At the HISS level, a Si dangling bond (backed by three Si, a centre of the Pb family) with added S near the interface of SiO2/Si(001) (model 3) (0.9 Å from interface 1 on the Si side) (remark: one site in one model; the site was built around H, so may be tight; a lower structure may be missing; the passivant also bonds to other atoms; its rebonding leaves an atom further out short of a bond; not checked against measurements) shows a S binding energy at fixed charge state q = +1 (free-atom reference, positive = bound) of 4.26 eV, a S binding energy at fixed charge state q = 0 (free-atom reference, positive = bound) of 3.98 eV, a S binding energy at fixed charge state q = -1 (free-atom reference, positive = bound) of 3.66 eV, a binding energy Eb with respect to a free S atom (EF at the Si VBM, Eb > 0 if bound) of 4.26 eV, a binding energy Eb with respect to a free S atom (EF at Si mid-gap, Eb > 0 if bound) of 3.98 eV and a BE relative to gas-phase atomic S (EC − EF = 0 in Si, positive = favorable binding) of 3.76 eV.